chalcopyrite AgAlS2, Al-site Li, 1 in every 10 substituted | MACE-MPA-0+D3(BJ) (machine-learned potential) | substitution energy E_sub: 1.74 eV
Y2AgZn4Al3 [C222], Mg substituting for Zn (site 2 of 3), 1 in 12 | DFT (PBEsol) | substitution energy E_sub: 0.65 eV
Y2Co4GaGe3 [C222], Sn substituting for Ge (4-fold site), 1 in 9 | r2SCAN+SOC | substitution energy E_sub: 0.74 eV
Ga4Al4N7P [Pm], Al-site Pb (site 1 of 4), 1 in every 8 substituted | hybrid DFT (HSE06) (remark: doubtful: it includes the strain energy of another functional's geometry) | substitution energy E_sub: 5.88 eV
β-InSe [P6_3/mmc], In-site Mo, 1 in every 16 substituted | MACE-MPA-0+D3(BJ) (machine-learned potential) | substitution energy E_sub: 2.43 eV
LaTaO4 [Cmc21], Te substituting for Ta, 1 in 4 | DFT (PBEsol) (remark: doubtful: two programs disagree under PBEsol) | substitution energy E_sub: 7.56 eV
zirconium telluride (Zr5Te6) [P-3m1], Zr-site Lu (site 1 of 4), 1 in every 15 substituted | DFT (PBEsol) | substitution energy E_sub: -0.16 eV
copper indium oxide (CuInO3) [R3m], O-site Cl (site 3 of 3), 1 in every 21 substituted | SevenNet-l3i5 (machine-learned potential) | substitution energy E_sub: 1.11 eV
PdIn [Pm-3m], Ca substituting for In, 1 in 16 | hybrid DFT (HSE06) (remark: doubtful) | substitution energy E_sub: -0.36 eV
LiAg3Br4 [I-42m], Cd substituting for Li, 1 in 4 | DFT (PBEsol) | substitution energy E_sub: 2.77 eV
FeSi-type PdGa, Ga-site Al, 1 in every 16 substituted | SevenNet-0 (machine-learned potential) | substitution energy E_sub: -0.56 eV
ordered Sc0.875Al0.125N [Pmmm], N-site O (site 1 of 4), 1 in every 16 substituted | DFT (r2SCAN) | substitution energy E_sub: -2.96 eV
rhombohedral Ni3C, Ni-site Ta, 1 in every 24 substituted | hybrid DFT (HSE06) | substitution energy E_sub: -0.56 eV
AgP2BiS6 [P-1], As substituting for S (site 2 of 6), 1 in 24 | DFT (r2SCAN) | substitution energy E_sub: 1.48 eV
Mo2GaC MAX phase [P6_3/mmc], Mo-site Ni, 1 in every 16 substituted | DFT (PBEsol) | substitution energy E_sub: 0.51 eV
pyrochlore Tl2Pt2O7, Tl-site Cd, 1 in every 8 substituted | DFT (r2SCAN) | substitution energy E_sub: -0.18 eV
B2 RuSi, Si-site Au, 1 in every 16 substituted | r2SCAN+SOC (remark: doubtful) | substitution energy E_sub: 2.81 eV
palladium nickel fluoride (PdNiF6) [R-3], Ni-site Pt, 1 in every 4 substituted | hybrid DFT (HSE06) (remark: doubtful: it includes the strain energy of another functional's geometry) | substitution energy E_sub: 3.96 eV
intermetallic Ca2In3 [Fdd2], In-site Mg (site 1 of 2), 1 in every 18 substituted | hybrid DFT (HSE06) | substitution energy E_sub: 0.60 eV
cesium gold antimonide (Cs2AuSb) [Cmcm], Sb-site As, 1 in every 8 substituted | DFT (r2SCAN) | substitution energy E_sub: 0.09 eV
intermetallic Rh2In9 [P2_1/c], Rh-site Co, 1 in every 8 substituted | r2SCAN+rVV10 | substitution energy E_sub: 1.70 eV
pyrochlore Y2V2O7, vanadium-site Hf, 1 in every 8 substituted | DFT (r2SCAN) (remark: doubtful) | substitution energy E_sub: -3.04 eV
intermetallic YPd3Ga4 [P4/mmm], Ga-site Si, 1 in every 16 substituted | MACE-MPA-0 (machine-learned potential) | substitution energy E_sub: 0.04 eV
Ti5Si3 [P63/mcm], Nb substituting for Ti (8-fold site), 1 in 30 | hybrid DFT (HSE06) | substitution energy E_sub: 0.07 eV
LiAgAl2S4 [I-4], Sb substituting for S, 1 in 16 | hybrid DFT (HSE06) | substitution energy E_sub: 3.32 eV
nickel silicide (NiSi2) [Fm-3m], Ni-site Na, 1 in every 8 substituted | optB88-vdW (remark: doubtful: it includes the strain energy of another functional's geometry) | substitution energy E_sub: 3.99 eV
intermetallic Pt2PdNi3 [C2], Ni-site Co (site 3 of 3), 1 in every 18 substituted | DFT (r2SCAN) | substitution energy E_sub: 0.06 eV
barium titanium oxide (BaTiO3) [P2_1/m], Ba-site Sc, 1 in every 6 substituted | r2SCAN+D3(BJ)-ATM | substitution energy E_sub: 0.37 eV
InSbS [C2/m], S-site O, 1 in every 12 substituted | HSE06+D3(BJ) (remark: doubtful: it includes the strain energy of another functional's geometry) | substitution energy E_sub: -0.59 eV
ilmenite-type ZnGeO3 [R-3], P substituting for Ge, 1 in 8 | DFT (LDA) (remark: doubtful: it includes the strain energy of another functional's geometry) | substitution energy E_sub: 1.07 eV
CaPt4Ga6 [P-6m2], Al substituting for Ga (5-fold site), 1 in 18 | SevenNet-0 (machine-learned potential) | substitution energy E_sub: -0.59 eV
SrH4O2Cl2 [C2/c], Br substituting for Cl, 1 in 8 | DFT (r2SCAN) (remark: doubtful: it includes the strain energy of another functional's geometry) | substitution energy E_sub: 0.48 eV